Relaxed structures from a DFT study of Mn substituting for Si at the coincidence interface of tetragonal MoSi2(110) with O-terminated α-quartz SiO2(0001)

They can include metastable forms and reference structures, such as a clean host or a free molecule. Learned potentials proposed many of the starting structures, and made any amorphous part.

A slab (MnMo47O84Si128, net moment 5.4 μB), relaxed in r2SCAN with the first 48 atoms held:
260
Lattice="13.5521 0 0 6.7438 11.755 0 0 0 35.76" pbc="T T F"
Si 11.735 5.017 15.068
Si 16.52 6.663 15.313
Si 7.005 3.799 15.428
Si 12.997 10.16 15.391
Si 10.858 0.272 15.528
Si 2.146 1.629 15.549
O 11.549 3.495 15.582
Si 7.978 8.313 15.636
O 16.354 5.294 16.173
O 13.618 8.91 16.209
O 2.365 0.235 16.319
O 11.591 6.006 16.345
O 16.378 7.924 16.29
O 7.434 2.557 16.372
O 6.739 5.064 16.422
O 17.234 10.795 16.534
O 12.468 11.173 16.567
O 11.331 1.356 16.683
O 1.94 2.75 16.739
O 8.478 7.139 16.692
O 7.2 9.367 16.652
Si 11.523 3.014 17.177
Si 16.282 5.297 17.862
Si 13.972 9.064 17.891
Si 16.12 10.508 17.946
Si 11.7 5.409 17.984
Si 7.162 2.565 18.054
Si 7.144 5.148 18.103
Si 9.457 6.569 18.131
Si 7.121 10.484 18.069
Si 11.685 10.558 18.084
Mo 9.457 11.721 18.245
Si 2.705 2.8 18.276
Mo 13.926 4.008 18.313
Mo 7.139 7.89 18.349
Mo 16.287 7.909 18.286
Mo 18.447 11.67 18.331
Mo 7.171 0.005 18.384
Mo 4.936 3.928 18.43
Mo 9.439 3.941 18.351
Si 13.987 6.564 18.393
Mo 11.673 7.933 18.424
Si 9.317 1.348 18.528
Si 4.974 1.372 18.454
Si 4.962 6.47 18.463
Si 9.544 9.224 18.472
Si 18.451 9.164 18.571
Si 13.327 1.708 18.715
O 4.016 2.945 6.504
O 4.983 1.689 6.688
O 5.429 7.74 6.848
O 13.778 0.625 6.863
O 8.921 5.311 6.885
O 11.01 8.506 6.965
O 15.116 11.374 7.111
O 15.075 5.351 7.189
O 7.627 11.171 7.711
Si 4.432 2.481 7.996
O 8.368 6.205 8.111
O 17.595 9.544 8.067
O 11.451 7.615 8.235
O 15.634 4.368 8.336
Si 5.094 8.264 8.331
Si 9.087 4.777 8.402
O 16.236 9.176 8.431
Si 13.545 0.548 8.461
Si 10.579 8.976 8.452
Si 15.377 10.636 8.486
Si 14.602 5.572 8.724
O 5.465 3.344 8.87
O 3.417 1.701 8.966
O 8.161 3.587 8.965
O 9.077 8.89 8.962
O 12.12 0.212 9.08
O 10.516 4.704 9.111
O 6.396 8.837 9.106
O 13.122 5.208 9.181
O 11.346 10.197 9.182
O 4.347 7.207 9.31
O 14.043 10.125 9.267
O 14.308 1.578 9.436
O 16.226 11.61 9.483
O 15.197 6.77 9.617
Si 6.767 3.547 9.796
Si 7.782 8.754 9.907
Si 11.769 5.091 10.047
Si 2.24 1.772 10.059
Si 12.687 10.22 10.106
Si 10.924 0.047 10.151
Si 16.659 7.013 10.31
O 6.63 4.957 10.572
O 7.829 7.362 10.731
O 6.85 2.323 10.842
O 2.299 3.209 10.777
O 11.477 6.481 10.827
O 7.868 9.999 10.947
O 10.851 1.419 10.998
O 12.665 11.58 10.99
O 2.451 0.577 11.139
O 11.972 3.877 11.105
O 3.41 5.646 11.136
O 12.577 8.935 11.085
O 17.999 10.539 11.129
O 16.552 8.272 11.332
Si 7.287 6.074 11.529
Si 6.497 1.088 11.807
Si 2.719 4.363 11.816
Si 12.039 7.62 11.831
Si 11.323 2.638 11.918
Si 8.499 11.105 11.929
Si 17.297 9.471 12.123
O 8.594 5.431 12.247
O 14.877 4.825 12.497
O 7.88 0.682 12.563
O 6.131 6.501 12.575
O 13.291 7.013 12.644
O 10.001 3.186 12.687
O 3.795 3.756 12.847
O 10.803 8.069 12.797
O 7.251 11.66 12.803
O 5.361 1.562 12.872
O 12.451 2.073 12.942
O 9.65 10.469 12.882
O 16.195 10.279 13.004
O 18.443 8.82 13.08
Si 9.336 4.508 13.334
Si 14.186 5.938 13.437
Si 15.328 11.479 13.645
Si 13.248 0.925 13.744
Si 4.567 2.67 13.743
Si 5.538 7.473 13.715
Si 10.365 9.305 13.743
O 10.549 5.352 14.017
O 15.358 6.733 14.196
O 8.23 4.088 14.432
O 13.206 5.15 14.447
O 11.714 9.812 14.477
O 14.146 10.862 14.54
O 12.172 0.048 14.615
O 9.582 0.607 14.607
O 4.425 6.692 14.582
O 6.83 7.838 14.637
O 14.325 1.654 14.708
O 3.459 1.942 14.672
O 5.637 3.469 14.653
O 9.279 8.84 14.87
Mo 1.567 1.971 20.501
Si 8.34 3.292 20.513
Si 12.811 3.397 20.526
Si 6.069 4.569 20.537
Si 10.571 4.593 20.457
Si 15.078 4.62 20.498
Si 10.585 7.223 20.543
Si 15.123 7.239 20.527
Si 8.279 8.503 20.546
Si 12.83 8.55 20.522
Si 8.315 11.127 20.503
Si 12.838 11.111 20.517
Si 17.314 11.124 20.503
Si 8.3 0.642 20.621
Si 3.797 0.654 20.556
Mo 6.057 1.975 20.626
Mo 10.598 1.96 20.602
Si 3.818 3.318 20.571
Mo 3.804 5.925 20.62
Mo 8.319 5.919 20.552
Mo 12.838 5.937 20.569
Si 6.077 7.207 20.586
Si 17.304 8.513 20.634
Mo 6.062 9.818 20.631
Mo 10.554 9.837 20.638
Mo 15.095 9.82 20.63
Si 12.834 0.566 20.681
Mo 2.669 0.044 22.832
Si 4.953 1.332 22.809
Si 9.478 1.34 22.824
Si 13.986 1.351 22.822
Si 2.664 2.643 22.787
Si 7.196 2.631 22.831
Si 11.705 2.644 22.83
Mo 4.936 3.942 22.831
Mo 9.458 3.947 22.81
Mo 13.968 3.943 22.787
Si 7.206 5.256 22.797
Si 11.707 5.262 22.791
Si 16.229 5.255 22.823
Si 4.92 6.548 22.823
Si 9.429 6.548 22.778
Si 13.952 6.566 22.78
Mo 11.7 7.87 22.829
Si 9.438 9.179 22.813
Si 13.97 9.185 22.814
Si 11.7 10.484 22.846
Si 16.2 10.468 22.834
Mo 7.209 0.026 22.871
Mo 11.724 0.023 22.861
Mo 7.179 7.865 22.855
Mo 16.221 7.866 22.868
Si 18.484 9.174 22.855
Si 7.173 10.461 22.86
Mo 1.551 1.998 25.046
Si 15.108 4.606 25.045
Mo 12.85 5.903 25.05
Si 3.774 0.666 25.064
Si 8.329 0.686 25.149
Si 12.818 0.685 25.099
Mo 6.059 1.978 25.094
Mo 10.587 1.992 25.078
Si 3.824 3.275 25.097
Si 8.355 3.311 25.056
Si 12.808 3.293 25.128
Si 6.051 4.569 25.074
Si 10.584 4.594 25.087
Mo 3.802 5.873 25.076
Mo 8.325 5.896 25.067
Si 6.051 7.194 25.128
Si 10.583 7.227 25.054
Si 15.115 7.225 25.066
Si 8.306 8.488 25.102
Si 12.817 8.534 25.078
Si 17.372 8.512 25.143
Mo 6.03 9.812 25.135
Mo 10.548 9.841 25.071
Mo 15.086 9.829 25.136
Si 8.285 11.129 25.114
Si 17.349 11.13 25.145
Si 12.834 11.149 25.16
Si 13.896 1.553 27.194
Si 7.312 2.655 27.243
Mo 13.981 4.018 27.238
Si 13.864 6.688 27.213
Mo 11.684 7.904 27.207
Mo 2.552 0.03 27.296
Mo 11.775 0.059 27.342
Si 4.837 1.22 27.277
Si 2.622 2.633 27.334
Mo 4.977 3.835 27.332
Mo 9.491 4.008 27.284
Si 7.137 5.2 27.269
Si 9.504 6.616 27.311
Mo 7.154 7.757 27.298
Mo 16.251 7.872 27.291
Si 9.462 9.167 27.338
Mo 7.193 0.104 27.366
Si 9.591 1.423 27.429
Si 16.336 5.19 27.375
Si 11.71 5.324 27.355
Si 4.914 6.475 27.415
Si 13.92 9.268 27.421
Si 7.165 10.224 27.395
Si 11.581 10.455 27.378
Si 16.211 10.609 27.409
Mo 18.385 9.13 27.695
Mo 11.751 2.797 28.043
Si 0.417 0.13 29.034
Si 6.002 2.115 29.09
Si 8.34 5.815 29.158
Mn 14.847 5.94 29.204
Si 15.5 9.197 29.325
Si 12.876 4.43 29.523

A slab (Mo47O84Si129, net moment 1.7 μB), relaxed in r2SCAN with the first 48 atoms held:
260
Lattice="13.5521 0 0 6.7438 11.755 0 0 0 35.76" pbc="T T F"
Si 11.735 5.017 15.068
Si 16.52 6.663 15.313
Si 7.005 3.799 15.428
Si 12.997 10.16 15.391
Si 10.858 0.272 15.528
Si 2.146 1.629 15.549
O 11.549 3.495 15.582
Si 7.978 8.313 15.636
O 16.354 5.294 16.173
O 13.618 8.91 16.209
O 2.365 0.235 16.319
O 11.591 6.006 16.345
O 16.378 7.924 16.29
O 7.434 2.557 16.372
O 6.739 5.064 16.422
O 17.234 10.795 16.534
O 12.468 11.173 16.567
O 11.331 1.356 16.683
O 1.94 2.75 16.739
O 8.478 7.139 16.692
O 7.2 9.367 16.652
Si 11.523 3.014 17.177
Si 16.282 5.297 17.862
Si 13.972 9.064 17.891
Si 16.12 10.508 17.946
Si 11.7 5.409 17.984
Si 7.162 2.565 18.054
Si 7.144 5.148 18.103
Si 9.457 6.569 18.131
Si 7.121 10.484 18.069
Si 11.685 10.558 18.084
Mo 9.457 11.721 18.245
Si 2.705 2.8 18.276
Mo 13.926 4.008 18.313
Mo 7.139 7.89 18.349
Mo 16.287 7.909 18.286
Mo 18.447 11.67 18.331
Mo 7.171 0.005 18.384
Mo 4.936 3.928 18.43
Mo 9.439 3.941 18.351
Si 13.987 6.564 18.393
Mo 11.673 7.933 18.424
Si 9.317 1.348 18.528
Si 4.974 1.372 18.454
Si 4.962 6.47 18.463
Si 9.544 9.224 18.472
Si 18.451 9.164 18.571
Si 13.327 1.708 18.715
O 4.025 2.933 6.502
O 4.992 1.678 6.695
O 13.775 0.627 6.862
O 8.92 5.308 6.886
O 5.432 7.736 6.851
O 11.013 8.505 6.966
O 15.117 11.375 7.109
O 15.07 5.356 7.185
O 7.624 11.17 7.707
Si 4.435 2.474 7.998
O 8.366 6.203 8.111
O 17.595 9.543 8.065
O 11.451 7.614 8.237
O 15.631 4.369 8.328
Si 5.094 8.263 8.332
Si 9.086 4.775 8.403
O 16.235 9.175 8.429
Si 13.544 0.546 8.46
Si 10.579 8.975 8.452
Si 15.377 10.635 8.484
Si 14.601 5.573 8.721
O 5.465 3.341 8.874
O 3.415 1.698 8.965
O 8.16 3.585 8.966
O 9.075 8.89 8.959
O 12.119 0.21 9.08
O 10.515 4.703 9.112
O 6.396 8.837 9.107
O 13.122 5.207 9.181
O 11.344 10.195 9.184
O 4.346 7.209 9.313
O 14.042 10.126 9.264
O 14.307 1.576 9.436
O 16.226 11.61 9.482
O 15.197 6.768 9.617
Si 6.767 3.546 9.798
Si 7.783 8.754 9.907
Si 11.769 5.09 10.046
Si 2.239 1.772 10.059
Si 12.687 10.22 10.106
Si 10.923 0.047 10.151
Si 16.657 7.013 10.311
O 6.631 4.958 10.571
O 7.83 7.363 10.732
O 6.849 2.325 10.847
O 2.297 3.212 10.773
O 11.477 6.482 10.826
O 7.87 10.001 10.945
O 10.852 1.418 10.998
O 12.666 11.581 10.989
O 2.451 0.581 11.142
O 11.971 3.877 11.106
O 3.409 5.647 11.138
O 12.581 8.935 11.086
O 17.997 10.539 11.129
O 16.548 8.273 11.332
Si 7.288 6.074 11.529
Si 6.499 1.087 11.808
Si 2.72 4.362 11.815
Si 12.041 7.619 11.83
Si 11.323 2.638 11.919
Si 8.5 11.106 11.93
Si 17.296 9.47 12.123
O 8.596 5.431 12.246
O 14.881 4.822 12.503
O 7.883 0.68 12.561
O 6.134 6.499 12.576
O 13.293 7.01 12.642
O 10.001 3.185 12.688
O 3.8 3.75 12.841
O 10.805 8.069 12.796
O 7.251 11.658 12.805
O 5.364 1.557 12.876
O 12.451 2.072 12.941
O 9.651 10.468 12.881
O 16.196 10.277 13.007
O 18.443 8.817 13.078
Si 9.337 4.507 13.334
Si 14.187 5.937 13.437
Si 15.329 11.478 13.646
Si 13.248 0.924 13.744
Si 4.569 2.668 13.742
Si 5.538 7.471 13.714
Si 10.365 9.305 13.742
O 10.549 5.351 14.017
O 15.357 6.735 14.197
O 8.23 4.089 14.431
O 13.206 5.15 14.447
O 11.713 9.811 14.478
O 14.145 10.863 14.54
O 12.172 0.048 14.615
O 9.581 0.607 14.607
O 4.424 6.691 14.581
O 6.829 7.838 14.638
O 14.325 1.654 14.708
O 3.459 1.943 14.672
O 5.637 3.47 14.652
O 9.278 8.839 14.868
Mo 1.566 1.972 20.503
Si 8.34 3.292 20.509
Si 12.814 3.398 20.525
Si 6.069 4.569 20.538
Si 10.573 4.594 20.456
Si 15.079 4.62 20.497
Si 10.585 7.223 20.542
Si 15.124 7.239 20.531
Si 8.277 8.502 20.547
Si 12.831 8.549 20.523
Si 8.314 11.126 20.503
Si 12.838 11.11 20.516
Si 17.314 11.123 20.501
Si 8.3 0.64 20.619
Si 3.796 0.653 20.553
Mo 6.057 1.975 20.624
Mo 10.599 1.961 20.6
Si 3.818 3.318 20.571
Mo 3.804 5.925 20.623
Mo 8.319 5.919 20.552
Mo 12.841 5.937 20.573
Si 6.075 7.207 20.589
Si 17.303 8.512 20.639
Mo 6.06 9.817 20.633
Mo 10.553 9.835 20.639
Mo 15.095 9.819 20.631
Si 12.835 0.564 20.678
Mo 2.669 0.042 22.829
Si 4.953 1.331 22.804
Si 9.479 1.34 22.814
Si 13.988 1.349 22.817
Si 2.666 2.641 22.785
Si 7.197 2.632 22.823
Si 11.708 2.645 22.825
Mo 4.934 3.943 22.832
Mo 9.461 3.947 22.805
Mo 13.969 3.946 22.793
Si 7.204 5.258 22.795
Si 11.712 5.265 22.791
Si 16.231 5.258 22.828
Si 4.915 6.549 22.831
Si 9.427 6.55 22.776
Si 13.956 6.57 22.788
Mo 11.701 7.868 22.832
Si 9.436 9.177 22.814
Si 13.971 9.183 22.814
Si 11.7 10.483 22.844
Si 16.198 10.465 22.833
Mo 7.21 0.026 22.867
Mo 11.723 0.024 22.856
Mo 7.176 7.863 22.858
Mo 16.219 7.864 22.882
Si 18.479 9.171 22.865
Si 7.171 10.459 22.862
Mo 1.552 1.992 25.041
Si 8.353 3.315 25.044
Si 15.109 4.604 25.04
Si 3.775 0.661 25.057
Si 8.333 0.69 25.138
Si 12.826 0.682 25.084
Mo 6.067 1.977 25.08
Mo 10.599 2.005 25.081
Si 3.827 3.266 25.097
Si 12.815 3.291 25.118
Si 6.053 4.568 25.073
Si 10.578 4.596 25.062
Mo 3.8 5.873 25.095
Mo 8.321 5.898 25.064
Mo 12.863 5.907 25.073
Si 6.042 7.195 25.14
Si 10.577 7.234 25.052
Si 15.118 7.228 25.106
Si 8.297 8.49 25.104
Si 12.813 8.536 25.082
Mo 6.023 9.81 25.14
Mo 10.545 9.841 25.067
Mo 15.081 9.833 25.139
Si 8.283 11.124 25.115
Si 17.354 11.137 25.12
Si 17.363 8.512 25.193
Si 12.833 11.148 25.156
Si 4.863 1.205 27.247
Si 13.904 1.539 27.198
Si 7.328 2.645 27.221
Mo 13.991 3.995 27.224
Mo 11.659 7.907 27.208
Mo 2.568 0.015 27.286
Mo 11.765 0.083 27.303
Si 2.634 2.578 27.348
Mo 5.003 3.811 27.33
Mo 9.498 4.002 27.259
Si 7.14 5.201 27.274
Si 11.673 5.326 27.276
Si 9.484 6.615 27.306
Si 13.816 6.705 27.301
Mo 7.145 7.758 27.301
Si 9.439 9.166 27.334
Si 16.241 10.65 27.338
Mo 7.205 0.101 27.362
Si 9.601 1.445 27.418
Si 16.4 5.064 27.364
Si 4.914 6.478 27.44
Mo 16.214 7.907 27.361
Si 13.885 9.288 27.426
Si 7.145 10.231 27.407
Si 11.575 10.447 27.377
Mo 18.362 9.133 27.761
Mo 11.78 2.799 28.032
Si 0.399 0.138 29.052
Si 6.015 2.106 29.072
Si 15.035 5.848 29.07
Si 8.35 5.796 29.162
Si 15.449 9.54 29.293
Si 12.835 4.878 29.376

A slab (MnMo47O84Si128, net moment 5.7 μB), relaxed in r2SCAN with the first 48 atoms held:
260
Lattice="13.5521 0 0 6.7438 11.755 0 0 0 35.76" pbc="T T F"
Si 11.735 5.017 15.068
Si 16.52 6.663 15.313
Si 7.005 3.799 15.428
Si 12.997 10.16 15.391
Si 10.858 0.272 15.528
Si 2.146 1.629 15.549
O 11.549 3.495 15.582
Si 7.978 8.313 15.636
O 16.354 5.294 16.173
O 13.618 8.91 16.209
O 2.365 0.235 16.319
O 11.591 6.006 16.345
O 16.378 7.924 16.29
O 7.434 2.557 16.372
O 6.739 5.064 16.422
O 17.234 10.795 16.534
O 12.468 11.173 16.567
O 11.331 1.356 16.683
O 1.94 2.75 16.739
O 8.478 7.139 16.692
O 7.2 9.367 16.652
Si 11.523 3.014 17.177
Si 16.282 5.297 17.862
Si 13.972 9.064 17.891
Si 16.12 10.508 17.946
Si 11.7 5.409 17.984
Si 7.162 2.565 18.054
Si 7.144 5.148 18.103
Si 9.457 6.569 18.131
Si 7.121 10.484 18.069
Si 11.685 10.558 18.084
Mo 9.457 11.721 18.245
Si 2.705 2.8 18.276
Mo 13.926 4.008 18.313
Mo 7.139 7.89 18.349
Mo 16.287 7.909 18.286
Mo 18.447 11.67 18.331
Mo 7.171 0.005 18.384
Mo 4.936 3.928 18.43
Mo 9.439 3.941 18.351
Si 13.987 6.564 18.393
Mo 11.673 7.933 18.424
Si 9.317 1.348 18.528
Si 4.974 1.372 18.454
Si 4.962 6.47 18.463
Si 9.544 9.224 18.472
Si 18.451 9.164 18.571
Si 13.327 1.708 18.715
O 4.019 2.939 6.503
O 4.986 1.684 6.691
O 5.432 7.74 6.85
O 13.776 0.624 6.864
O 8.92 5.308 6.885
O 11.011 8.507 6.966
O 15.119 11.378 7.109
O 15.072 5.352 7.187
O 7.623 11.168 7.712
Si 4.431 2.477 7.997
O 8.364 6.202 8.11
O 17.592 9.543 8.066
O 11.448 7.614 8.237
O 15.63 4.367 8.333
Si 5.091 8.263 8.332
Si 9.084 4.775 8.402
O 16.232 9.175 8.428
Si 13.542 0.546 8.461
Si 10.575 8.975 8.453
Si 15.375 10.636 8.484
Si 14.599 5.572 8.722
O 5.463 3.34 8.873
O 3.412 1.699 8.964
O 8.158 3.584 8.964
O 9.071 8.889 8.958
O 12.115 0.212 9.078
O 10.512 4.702 9.113
O 6.392 8.835 9.111
O 13.118 5.207 9.178
O 11.34 10.194 9.187
O 4.342 7.207 9.309
O 14.037 10.127 9.26
O 14.304 1.576 9.438
O 16.223 11.608 9.485
O 15.194 6.768 9.618
Si 6.765 3.545 9.797
Si 7.78 8.752 9.908
Si 11.767 5.09 10.046
Si 2.237 1.771 10.059
Si 12.685 10.219 10.106
Si 10.921 0.046 10.152
Si 16.655 7.013 10.31
O 6.63 4.957 10.57
O 7.83 7.361 10.732
O 6.848 2.324 10.846
O 2.297 3.21 10.775
O 11.476 6.481 10.826
O 7.868 9.999 10.947
O 10.85 1.417 10.999
O 12.666 11.579 10.99
O 2.45 0.578 11.14
O 11.97 3.876 11.105
O 3.408 5.647 11.137
O 12.582 8.934 11.085
O 17.998 10.538 11.128
O 16.549 8.273 11.331
Si 7.288 6.072 11.529
Si 6.499 1.086 11.808
Si 2.721 4.361 11.815
Si 12.041 7.618 11.83
Si 11.323 2.637 11.919
Si 8.5 11.104 11.93
Si 17.296 9.469 12.122
O 8.596 5.427 12.244
O 14.881 4.82 12.504
O 7.883 0.679 12.561
O 6.134 6.497 12.577
O 13.294 7.009 12.641
O 10.003 3.184 12.69
O 3.801 3.751 12.84
O 10.806 8.069 12.796
O 7.253 11.657 12.806
O 5.364 1.557 12.877
O 12.454 2.071 12.94
O 9.652 10.467 12.88
O 16.197 10.277 13.007
O 18.444 8.816 13.077
Si 9.337 4.507 13.334
Si 14.187 5.936 13.437
Si 15.329 11.478 13.645
Si 13.249 0.924 13.744
Si 4.569 2.668 13.742
Si 5.539 7.471 13.714
Si 10.366 9.304 13.742
O 10.548 5.352 14.017
O 15.357 6.734 14.197
O 8.23 4.089 14.431
O 13.206 5.15 14.447
O 11.713 9.811 14.478
O 14.146 10.862 14.539
O 12.171 0.048 14.615
O 9.581 0.607 14.608
O 4.424 6.691 14.581
O 6.829 7.838 14.638
O 14.325 1.654 14.71
O 3.457 1.943 14.67
O 5.636 3.469 14.654
O 9.278 8.839 14.868
Mo 1.568 1.972 20.508
Si 8.337 3.293 20.511
Si 12.816 3.395 20.533
Si 6.065 4.568 20.544
Si 10.57 4.593 20.458
Si 15.078 4.616 20.505
Si 10.583 7.221 20.544
Si 15.122 7.235 20.526
Si 8.279 8.501 20.546
Si 12.826 8.546 20.52
Si 8.317 11.127 20.504
Si 12.835 11.111 20.512
Si 17.317 11.126 20.497
Si 8.297 0.643 20.614
Si 3.797 0.655 20.556
Mo 6.054 1.977 20.627
Mo 10.6 1.963 20.597
Si 3.814 3.316 20.579
Mo 3.803 5.92 20.625
Mo 8.317 5.918 20.555
Mo 12.838 5.933 20.569
Si 6.076 7.206 20.589
Si 17.304 8.511 20.628
Mo 6.063 9.818 20.629
Mo 10.552 9.836 20.637
Mo 15.093 9.82 20.619
Si 12.839 0.566 20.677
Mo 2.674 0.041 22.838
Mo 11.727 0.032 22.849
Si 4.95 1.336 22.81
Si 9.48 1.345 22.79
Si 13.994 1.351 22.823
Si 2.665 2.638 22.826
Si 7.188 2.636 22.835
Si 11.709 2.647 22.839
Mo 4.931 3.94 22.847
Mo 9.453 3.943 22.812
Mo 13.967 3.939 22.806
Si 16.222 5.25 22.843
Si 7.198 5.258 22.806
Si 11.708 5.263 22.791
Si 4.914 6.547 22.823
Si 9.424 6.549 22.785
Si 13.947 6.559 22.776
Mo 11.698 7.864 22.829
Si 9.44 9.173 22.815
Si 13.961 9.179 22.788
Si 11.703 10.479 22.839
Si 16.199 10.467 22.809
Mo 7.207 0.032 22.859
Mo 7.177 7.867 22.856
Mo 16.219 7.864 22.855
Si 18.488 9.175 22.85
Si 7.178 10.464 22.854
Si 10.554 4.605 25.049
Si 15.101 7.222 25.033
Si 3.795 0.653 25.074
Si 8.327 0.692 25.116
Si 12.865 0.713 25.103
Mo 1.555 1.989 25.078
Mo 6.062 1.979 25.111
Mo 10.603 2.019 25.113
Si 8.325 3.316 25.064
Si 6.037 4.577 25.096
Si 15.083 4.583 25.121
Mo 3.787 5.886 25.086
Mo 8.305 5.909 25.073
Mo 12.841 5.91 25.065
Si 6.048 7.207 25.134
Si 10.582 7.226 25.077
Si 8.303 8.501 25.114
Si 12.82 8.518 25.087
Si 17.373 8.528 25.127
Mo 6.033 9.819 25.133
Mo 10.571 9.811 25.062
Mo 15.078 9.83 25.073
Si 8.297 11.119 25.102
Si 12.835 11.139 25.138
Si 17.372 11.148 25.061
Si 3.811 3.284 25.154
Si 12.842 3.304 25.153
Si 11.621 5.251 27.221
Mo 16.229 7.93 27.243
Si 16.234 10.556 27.165
Mo 9.407 11.706 27.223
Mo 7.249 0.073 27.343
Mo 11.73 0.071 27.288
Si 4.909 1.179 27.34
Si 7.223 2.692 27.3
Mo 9.439 4.016 27.26
Si 7.109 5.227 27.302
Si 9.464 6.637 27.338
Si 13.989 6.641 27.253
Mo 7.141 7.841 27.31
Mo 11.736 7.822 27.274
Si 9.477 9.158 27.327
Si 9.456 1.486 27.434
Si 2.653 2.425 27.374
Mo 4.919 3.881 27.379
Mo 13.936 4.005 27.356
Si 16.242 5.438 27.373
Si 4.889 6.558 27.405
Si 13.974 9.23 27.394
Si 11.642 10.395 27.357
Si 14.015 1.307 27.454
Si 7.134 10.451 27.457
Mo 11.761 2.642 27.595
Mo 18.467 9.19 27.694
Si 2.686 3.936 29.095
Si 6.044 2.015 29.19
Si 12.844 5.767 29.154
Si 8.31 5.855 29.201
Si 15.744 9.411 29.246
Mn 16.721 11.664 29.351
